Computed values

crystal, functional, remark, reaction threshold energy from thermochemistry at 0 K [eV]
gas-phase dissociative ionization e⁻ + Si(OEt)3 → Si(OEt)2 + OEt⁺ (rearranged) + 2 e⁻, PBE0-D3(BJ)//ωB97X-D3(BJ), not checked against measurements, 9.16
the gas-phase ion-pair formation e⁻ + GeCl3(OAc) → GeCl2(OAc)⁺ + Cl⁻ + e⁻, PBE0-D3(BJ)//ωB97X-D3(BJ), not checked against measurements, 7.37
gas-phase dissociative ionization e⁻ + Si(OEt) → Si⁺ + OEt + 2 e⁻, B2GP-PLYP-D3(BJ)//ωB97X-D3(BJ), not checked against measurements; a structure keeps a stray imaginary mode, 12.55
the gas-phase dissociative electron attachment e⁻ + SiMe2(NHSiMe3) → SiMe2 + NHSiMe3⁻, r²SCAN-D4//ωB97X-D3(BJ), not checked against measurements, 2.18
the gas-phase dissociative electron attachment e⁻ + ZrF4(C2H4) → ZrF3(C2H4)⁻ + F, PBE0-D3(BJ)//ωB97X-D3(BJ), not checked against measurements, 3.95
the gas-phase dissociative electron attachment e⁻ + SiH(NSi2H6) → Si(NSi2H6) + H⁻, r²SCAN-D4//ωB97X-D3(BJ), not checked against measurements, 2.37
gas-phase electron-impact dissociative ionization e + RhBr(CO) → Rh(CO)⁺ + Br + 2e, ωB97M-V//ωB97X-D3(BJ), not checked against measurements, 10.37
gas-phase reaction e + Ni(CO)₃ → CO⁺ + Ni(CO)₂ + 2e, r²SCAN-D4//ωB97X-D3(BJ), not checked against measurements, 15.54